PBEsol predicts that adsorbed atomic H on the (111) surface of Co (Fm-3m) (unreconstructed, with the B step (close-packed, with a triangular microfacet), on the vicinal (332) surface with terraces 11.3 Å wide, one H per 7.3 Å of step, with H at the step, bonded to 2 Co of the step's foot, 1 Co of the terrace and 1 Co of the step's edge) has a local magnetic moment on H of 0.0 μ_B.